crystal & symmetry & method & result \\
\hline
Ni$_{2}$Pd$_{13}$ & P$\bar{1}$ & r2SCAN & formation energy 0.0 eV per atom \\
SrIn & Pm$\bar{3}$m & r2SCAN & theoretical band gap 0.0 eV \\